DFT results

- Cu4Au2Ga (Cmmm): r²SCAN electrons per atom (filled shells, Cu 3d) 9.8, band centre from the Fermi level (filled shells, Cu 3d) -2.98 eV, electrons per atom (filled shells, Au 5d) 9.7, band centre from the Fermi level (filled shells, Au 5d) -4.92 eV, electrons per atom (filled shells, Ga 4s) 1.4, band centre from the Fermi level (filled shells, Ga 4s) -7.17 eV